compound & system & functional & remark & shortest Ru-Si distance from the solute [Å] & shortest Ru-Ti distance from the solute [Å] & shortest Ru-W distance from the solute [Å] & Bader charge of the Ru solute [e] & Hirshfeld magnetic moment of the Ru solute [μB] & Voronoi volume of the Ru solute [Å³] \\
\hline
W-site Ru at the commensurate tetragonal WSi$_{2}$(110)/TiN(111) heterointerface, Ti-terminated on the TiN side & lowest-energy site, one solute atom per 0.71 nm², 4:9 surface unit cell match, twist angle 0.2°, TiN strain 1.2% and 0.4% & DFT (r2SCAN) & an idealized interface, with no sites tried inside the TiN & 2.39 & 2.61 & 3.03 & -1.11 & 0.00 & 13.3 \\